First-principles data

According to AMSET without the carriers' screening of phonons (r2SCAN's bands fitted to HSE06's, with spin-orbit coupling), VCu₃Te₄ (space group P4̄3m, #215) (temperature: 600, bands: hse06, carriers: holes, doping: 19) has an AMSET-calculated hole mobility μ_h at 600 K of 120 cm²/Vs, a μ_h (AMSET, 600 K, second-best axis) of 120 cm²/Vs, a polar optical phonon (POP) fraction of intrinsic hole scattering at 600 K of 91 %, an inverse hole lifetime due to polar phonons in the impurity-free crystal at 600 K of 24.3 per ps, a μ_h (p = 10¹⁹ cm⁻³, 600 K, AMSET) of 77 cm²/Vs and an AMSET electrical conductivity at 600 K for a hole concentration of 10¹⁹ cm⁻³ of 124 S/cm.

At the r²SCAN level, Bi₃CaGe₃Sb₅O₂₄ (space group P3, #143) shows a theoretical density of 6.68 g/cm^3, an energy relative to competing phases of 14 meV atom⁻¹ and a cohesive energy E_c of 4.53 eV atom⁻¹.

At the r²SCAN level, NbTi₂ (space group P6/mmm, #191) shows a mean atomic volume of 17.8 Å^3/atom.

At the r²SCAN level, ScTe (space group Fm3̄m, #225) shows a shear modulus μ of 33 GPa and a Young's modulus (Y) of 84 GPa.

At the r²SCAN level, Tb4MgGa6Al6 (space group Im-3m) shows a theoretical density of 6.27 g/cm^3, an energy relative to competing phases of 17 meV atom⁻¹ and a Fermi-level density of states of 0.42 per eV per atom.

According to a learned potential, on a structure that the potential relaxed and DFT didn't, InRhMg (space group I4mm, #107) has a mean atomic volume of the structure optimised with a machine-learned potential and not with DFT of 16.89 Å^3/atom, an energy of formation ΔE_f from a machine-learned interatomic potential at the geometry optimized with that potential rather than DFT of -0.422 eV atom⁻¹ and a machine-learned force field energy above the hull of competing phases (MLFF-optimised geometry, not optimised by DFT) of 43 meV atom⁻¹.

At the r2SCAN, for one domain at 0 K level, NbCsO₂F₂ (space group Pc, #7) shows a magnitude of d_33 along [001] of 103.3 pC/N.

At the r2SCAN+rVV10 level, SnZnCaP₂ (space group P6₃mc, #186) (temperature: 300) shows a phonon thermal conductivity along the c axis at 300 K from r2SCAN Boltzmann transport calculations of 3.73 W/mK.